Computed values

[DD-PBE0 on HSE06 geometries] beta-trisilicon tetranitride, Mn replacing Si, charge -2, spin 5/2, about Cs symmetry, nucleus: Mn with 4 N at 1.97 to 1.99 Å, part of the defect and with the most spin (remark: transition-metal guests' couplings missed their lab check; the orbital term is left out, and may be large): isotropic part of the manganese-55 hyperfine interaction = -112 MHz, uniaxial hyperfine parameter b of manganese-55 (defined by A∥ = a + 2b) = -1.20 MHz
[rev-vdW-DF2] *Al(N(CH3)2)2 + *ScCl3 → *Al(N(CH3)2)2Cl + *ScCl2 step over the Al–Sc-terminated Al3Sc (111) facet (remark: this method puts whole depositions too far uphill): reaction energy E_rxn, non-interacting separate adsorbates = 0.58 eV
[rev-vdW-DF2//r²SCAN+rVV10] (111) surface of silicon with one H atop every top-layer Si atom, etch step (*Si)SiBr3 + Br(g) → *Si• + SiBr4(g) (Br• breaking the last Si-Si back bond), surface unit cell of 1.15 nm² (remark: not checked against measurements; without the halogen atom's spin-orbit coupling): E_ads of the reactant prior to reaction (more negative = stronger binding) = -0.41 eV, overall reaction energy, separated reactants to separated products = -0.83 eV
[ωB97M-V//PBE0-D3(BJ)] the gas-phase reaction Ti(N(CH3)2)2Cl2 → Ti(CH3NCH2)(N(CH3)2)Cl2 + H (remark: not checked against measurements; unsure, as CCSD(T) disagrees): 298 K enthalpy of reaction = 314.4 kJ mol⁻¹
[r²SCAN+rVV10] free-standing rock-salt (Fm-3m) MgO(110) slab with 10 cation layers, 2×2 supercell, 2 × (O adsorbed as peroxide) per 50 Å² cell on each surface (remark: not checked against measurements): mean bond length of surface oxygen with 4 cation neighbours = 1.99 Å, mean Bader charge of 4-coordinate oxygen at the surface = -1.63 e, mean bond length of peroxide O bound to 2 cations (at the surface) = 2.03 Å, mean Bader charge of peroxide O bound to 2 cations (at the surface) = -0.81 e, mean bond length of peroxide O bound to 3 cations (at the surface) = 2.09 Å, mean Bader charge of peroxide O bound to 3 cations (at the surface) = -0.91 e
[rev-vdW-DF2//r²SCAN+rVV10] TiN(100) (clean surface), inhibitor layer of 1-octanethiol (bound by OctSH → C8H17S* + ½ H2), 1.78 nm² surface unit cell (remark: r2SCAN+rVV10 missed its lab check on layers' densities and losses; the layer may not be full): saturation coverage, until sites run out or further molecules gain over 1.0 eV less than the first = 5.6 molecules per nm²
[r²SCAN+rVV10 on rescaled rev-vdW-DF2 geometries] Sn in place of one Nb atom 2.2 Å below the Nb(110) surface (remark: the same calculation in rev-vdW-DF2 missed its lab check on pure metals): substitutional defect formation energy with chemical potentials from solid α-Sn and solid Nb = -0.45 eV, energy change on moving the impurity to this site from an equivalent site 4.6 Å below the surface = 0.49 eV
[scalar-relativistic r²SCAN] single gas-phase pair of neutral Sr and Ba atoms, positive sign corresponds to δ+ on Ba, lowest electronic state obtained: net electric dipole at a pair distance of 1.4 Å = 0.09 D, net electric dipole at a pair distance of 1.5 Å = -0.19 D, net electric dipole at a pair distance of 1.6 Å = 0.18 D, net electric dipole at a pair distance of 1.8 Å = 0.09 D, net electric dipole at a pair distance of 2 Å = -0.32 D, net electric dipole at a pair distance of 2.2 Å = 0.31 D
[HSE06 on r²SCAN geometries] amorphous In-Ga-Zn oxide (In:Ga:Zn = 5:1:6), In atom (neighbours O at 2.16, 2.17, 2.18, 2.20 and 2.31 Å; nearest metal Ga at 2.97 Å; 2.13 Å from the defect) at an O vacancy (charge +1; the missing O was bonded to 1 In, 1 Ga and 2 Zn; nearest metals Ga at 1.6 Å, In at 2.1 Å, Zn at 2.2 Å, Zn at 2.9 Å and Zn at 2.9 Å) (remark: a learned potential made the glass; it may ionize in a larger cell; this form is never the stable one in HSE06): s-orbital spin population in the atom's PAW sphere = 0.054 electrons, α minus β p-electron population in the atom's PAW sphere = 0.043 electrons, local d spin magnetization in the PAW sphere = 0.013 electrons
[r²SCAN ΔSCF on r²SCAN+rVV10 geometries] bare Ir(111), surface Ir atom (bonded to 9 Ir, and to Cl and Ti of the adsorbate; 0.1 Å above the adsorbate-free surface's top heavy atom) beside intact adsorbed TiCl4, coverage 0.98 per nm² (remark: its lab check passed, but had no case like this): Ir 4f7/2 XPS peak position on a Fermi-referenced binding-energy scale calibrated with one measured line = 60.55 eV, ΔEB(Ir 4f7/2) relative to the substrate line = -0.25 eV, Ir 4f7/2 XPS shift due to initial-state effects, measured from the substrate's own peak = -0.31 eV, ΔBE_final(Ir 4f7/2) vs. substrate peak = 0.06 eV
[rev-vdW-DF2] Si-terminated IrSi(011) with one Ir atom 0.8 Å below the surface replaced by Mg, magnesium atom shifts off its nominal site on relaxing, crystal axes b < a < c: z(Mg) − z(top atoms of clean surface) = 0.21 Å, displacement Δr of Mg from its nominal lattice site = 1.09 Å, d_min(Mg–Si) = 2.62 Å, d_min(Mg–Ir) = 2.69 Å, q_Bader(Mg) = 1.48 e, maximum host-atom displacement Δr_max = 0.47 Å
[rev-vdW-DF2] cyclo[CCCCHCHCH] adsorbed on Al-terminated Al3Ti(110): nearest-neighbour C_ads–Ti_surf distance = 2.03 Å, nearest-neighbour C_ads–Al_surf distance = 2.08 Å, d_max(C-C) within the adsorbate = 1.47 Å, length of the C–H bond in the adsorbed state = 1.09 Å
[RPBE//rev-vdW-DF2] AlH(CH3)Cl* → Al(CH3)Cl* + H* on the Al-terminated θ-CuAl2(001) surface (remark: this method puts whole depositions too far uphill): reaction energy E_rxn, non-interacting separate adsorbates = 0.19 eV
[HSE06 on r²SCAN geometries] InGaZnO4 quenched into the amorphous state at 3 K ps⁻¹, O atom (bonded to 1 In, 1 Ga and 2 Zn; to 1 In and 2 Zn without the defect; 3.60 Å from the defect) at interstitial H (charge +1; as a hydroxyl; nearest metals Ga at 2.3 Å, Ga at 2.7 Å, In at 2.8 Å, Zn at 2.9 Å and In at 3.0 Å) (remark: such values missed their lab check; a learned potential made the glass; includes a lasting rearrangement of the glass): ¹⁷O C_Q = 2.34 MHz
[transition-state theory with Eckart tunneling on PBE0-D3(BJ)//ωB97X-D3(BJ)] gas-phase abstraction reaction of H atoms with Ga(C2H5)3 to give Ga(CH3CH)(C2H5)2 and H2: decadic logarithm of the reaction rate constant in cm³ per molecule per second at 100 °C in the high-pressure limit = -11.3, decadic logarithm of the reaction rate constant in cm³ per molecule per second at 200 °C in the high-pressure limit = -11.0, decadic logarithm of the reaction rate constant in cm³ per molecule per second at 300 °C in the high-pressure limit = -10.8, decadic logarithm of the reaction rate constant in cm³ per molecule per second at 400 °C in the high-pressure limit = -10.7
[r²SCAN + Boltzmann transport with a constant relaxation time] θ-TaN (P-6m2), r2SCAN structure (remark: this method missed its lab check on Hall coefficients for a constant mean free path; its Fermi surface is small, so slight doping could change this greatly): ordinary Hall coefficient for B ∥ a and ωcτ ≪ 1 at 295 K (RH < 0 for electrons) = 446 ×10⁻¹⁰ m³/C, ordinary weak-field Hall coefficient at 295 K with the field along the c axis (negative for electron-like carriers) = 354 ×10⁻¹⁰ m³/C, ordinary RH at 295 K (low-field limit, directional average, negative if electron-like) = 415 ×10⁻¹⁰ m³/C